Computed values

We ran r2SCAN+SOC on a neutral Ge monovacancy (5-fold site) in tetragonal Ge3 La2 Pd4 Si1 (P4̄m2, tetragonal) (30-atom cell, from the pure elements) (remark: doubtful: it includes the strain energy of another functional's geometry) and found that its defect formation energy is 2.4 eV.
When a neutral interstitial H atom in triclinic Cs1 F6 Ga1 Sn1 (P1, triclinic) (27-atom cell, from the pure elements) is calculated with DFT-HSE06 (remark: doubtful: it includes the strain energy of another functional's geometry), the defect formation energy is 1.8 eV.
When a neutral S monovacancy (site 1 of 8) in trigonal Pt1 S8 Sn1 Ti2 (P3m1, trigonal) (36-atom cell, from the pure elements) is calculated with DFT (LDA) (remark: doubtful: it includes the strain energy of another functional's geometry), the defect formation energy is 2.1 eV.
When a neutral Sc monovacancy in trigonal Cu1 Sc3 Si2 Zn3 (P31m, trigonal) (27-atom cell, from the pure elements) is calculated with MACE-MPA-0 (machine-learned potential), the defect formation energy is 2.9 eV.
We ran PET-OMat-S (machine-learned potential) on a neutral Ag-on-Sr antisite (next to 3 Ag) in Sr7Pd2Ag2 (Imm2) (33-atom cell, from the pure elements) and found that its defect formation energy is 0.6 eV.
We ran OFR2 on a neutral interstitial Kr atom in monoclinic Ba1 K2 S4 Th1 (P2/m, monoclinic) (32-atom cell, from the pure elements) (remark: doubtful: it includes the strain energy of another functional's geometry) and found that its defect formation energy is 1.6 eV.
We ran optB88-vdW on a neutral La monovacancy (next to 3 Pd) in tetragonal La8 Pd5 Pt1 (I4̄, tetragonal) (28-atom cell, from the pure elements) (remark: doubtful: it includes the strain energy of another functional's geometry) and found that its defect formation energy is 1.5 eV.
We ran DFT-HSE06 on a neutral P vacancy (site 2 of 5) in In7GaP5As3 (P3m1) (48-atom cell, from the pure elements) (remark: doubtful: it includes the strain energy of another functional's geometry) and found that its defect formation energy is 3.1 eV.
When a neutral Mg monovacancy (site 3 of 3) in tetragonal Ca1 Mg6 O8 V1 (P4/mmm, tetragonal) (32-atom cell, from the pure elements) is calculated with DFT-r2SCAN, the defect formation energy is 3.1 eV.
When a neutral Tl interstitial in MgTlO6I (P312) (27-atom cell, from the pure elements) is calculated with MACE-MPA-0+D3(BJ) (machine-learned potential), the defect formation energy is 1.9 eV.
We ran DFT-HSE06 on a neutral Au monovacancy in tetragonal Au1 Ca1 Ge1 Zn2 (I4mm, tetragonal) (25-atom cell, from the pure elements) (remark: doubtful: it includes the strain energy of another functional's geometry) and found that its defect formation energy is 1.6 eV.
We ran r2SCAN+rVV10 on a neutral Si monovacancy in tetragonal Cu2 Mn1 S4 Si1 (I4̄2m, tetragonal) (32-atom cell, from the pure elements) and found that its defect formation energy is 3.9 eV.